Simulation summary

crystal; space group; system; method; remark; result; experimental value
In₄PAs₂Sb; I4̄; -; DFT (PBEsol); -; "elastic constant C44 33.80 GPa; Poisson's ratio (Hill average) 0.296; Vickers hardness (empirical estimate) 3.865 GPa; longitudinal speed of sound in a polycrystal 4.021 km/s; transverse speed of sound in a polycrystal 2.166 km/s; elastic Debye temperature 234.4 K"; -
Mg6S5Se; P-3m1; -; MACE-MPA-0 (machine-learned potential); -; volume 18.2 Å³ per atom; -
TaRbSe₂; P6̄m2; -; DFT (PBEsol); -; formation energy -0.91 eV per atom; -
SnPdF₆; R3̄; +1.5% biaxial strain in the (0001) plane; r2SCAN meta-GGA; -; lowest optical phonon at the zone centre (negative if imaginary) -38.82 cm⁻¹; -
tetragonal NbYO₄; -; -; r2SCAN meta-GGA; -; "lattice constant a 5.198 Å; lattice constant c 10.98 Å; density 5.502 g/cm³; mean distance to the nearest neighbour 1.951 Å; shortest distance from O to its first shell of neighbours 1.873 Å; longest distance from O to its first shell of neighbours 1.873 Å"; a = 5.16, c = 10.91 Å (scheelite), density = 5.7 g/cm³ (fergusonite, tetragonal, natural mineral)
CaTi2O4; Cmcm; -; HSE06 hybrid DFT; doubtful; computed band gap 0.60 eV; -
SnHgCl₆; R3̄; -; r2SCAN meta-GGA; -; "density 4.321 g/cm³; mean distance to the nearest neighbour 2.490 Å; lattice constant a 6.361 Å; lattice constant c 17.51 Å; mean distance from the Hg site to its 6 nearest neighbours 2.695 Å"; -
AgCdVSO3; P1; -; DFT (PBEsol); -; mean electron effective mass 1.75 electron masses; -
Zr4PdPt3Ge4; P-43m; -; AM05; -; computed band gap 1.01 eV; -
TcRbF₆; Fm3̄m; -; PET-OMat-S (machine-learned potential); -; volume 26.1 Å³ per atom; -
GaHg₂AgTe₄; I4̄2m; -1.2% biaxial strain in the (001) plane; HSEsol; -; "computed smallest direct gap 0.587 eV; energy relative to the unstrained cell 1.452 meV/atom; mean in-plane stress, positive in tension -0.613 GPa"; -
Sn₂AgPd₂; P3̄m1; -; r2SCAN meta-GGA; -; "resistivity from phonons at 300 K (in the basal plane) 10.28 μΩ cm; resistivity from phonons at 300 K (along c) 10.98 μΩ cm; electron-phonon coupling constant λ 0.284; electrons' mean free path at 300 K 14.99 nm"; -
V₂Mg₂O₇; C2/m; -1.5% biaxial strain in the (100) plane; r2SCAN+D3(BJ); -; "lowest optical phonon at the zone centre (negative if imaginary) 53.70 cm⁻¹; mean electronic relative permittivity 4.055; long-wavelength refractive index (mean over directions) 2.014"; -
Al₃BP₃Sb; P3m1; -; MACE-MPA-0 (machine-learned potential); without LO-TO splitting; highest zone-center phonon frequency 458 cm⁻¹; -
CuScCl4; I-4; on the lattice of CuInCl4; r2SCAN meta-GGA; without LO-TO splitting; highest zone-center phonon frequency 368 cm⁻¹; -
ZnMgTi₂La₄N₂; I4/mmm; -; HSE06 hybrid DFT; -; volume 23.2 Å³ per atom; -